Computed values

Crystal  Theory  Remark  E_TS − E_IS, with the reactants adsorbed separately as the initial state [eV]
cyclo[CH(O)CHCHCHCH]* + O* → cyclo[CCH(O)CHCHCH]* + OH* on Ru(10-15)  RPBE//rev-vdW-DF2  -  2.11
RhH(CO)4* + O* → RhH(CO)3* + CO2* on Rh(111)  rev-vdW-DF2  this method missed its lab check; a bond is so stretched that an adsorbate may be little more than its pieces; the barrier may be far too high, as the path may not begin at the reactant's lowest pose; only an estimate, as no saddle converged  1.36
cyclo[CCHCH(O)CHCHCH]* + O* → cyclo[CCCH(O)CHCHCH]* + OH* on Ir(211)  optB88-vdW//rev-vdW-DF2  the same calculation in rev-vdW-DF2 missed its lab check  1.59
reaction Mo(C6H6)* + O* → Mo* + cyclo[CH(O)CHCHCHCHCH]* on Mo(111)  rev-vdW-DF2  this method missed its lab check; the saddle is only one stage's, and another may be higher; DFT didn't follow the whole path  1.83